First-principles data

- ZrO2 (Pca21): DFT-r2SCAN separation between the STH level and the top of the valence band 1.51 eV, stabilisation energy of the self-trapped hole relative to the delocalised hole 0.52 eV, O-centered hole polaron level depth 1.51 eV
- Zr6RuTe2 (P-62m): DFT-r2SCAN net spin moment 0.0 μB/atom
- Mg4HfSn4GeF30 (P1): DFT-r2SCAN atomic volume 14 Å³ per atom
- Ca(N3)2 (calcium azide) (Fddd): DFT-r2SCAN mass per unit volume 2.24 g cm⁻³, signed distance to the hull of all other phases (positive above) 86 meV/atom, atomization energy per atom 4.60 eV atom⁻¹ [measured: density = 2.2 g/cm³]
- Ir10Cu2Au16Be12Cd2Al3 (C2/m): DFT-r2SCAN shear modulus 61 GPa, tensile modulus 163 GPa
- Cu2AuZn2 (I4/mmm): DFT-r2SCAN atomic volume 14 Å³ per atom
- Y3AuO6 (C2/m): DFT-r2SCAN bulk elastic modulus 152 GPa
- RbHf5N6 (P-3m1), (0001) face: DFT-r2SCAN work function 2.5 eV
- SrFe7Sc15InS32 (R3m): DFT-r2SCAN mass per unit volume 3.21 g cm⁻³, signed distance to the hull of all other phases (positive above) 49 meV/atom, atomization energy per atom 5.11 eV atom⁻¹
- Be2SnSiAs4 (I-4): DD-r2SCANH with spin-orbit coupling theoretical bandgap energy 1.2 eV
- Cu2Mn3O8 (C2/m), (100) surface, on: cation: r2SCAN+U adsorption energy for CO bound to a cationic metal or metalloid centre -0.62 eV, adsorption energy for H2O bound to a cationic metal or metalloid centre -0.92 eV, CO adsorption energy minus H2O adsorption energy on a metal/metalloid cation 0.30 eV
- Zr3Ti2Si3 (P63/mcm): DFT-r2SCAN shear modulus 97 GPa, tensile modulus 236 GPa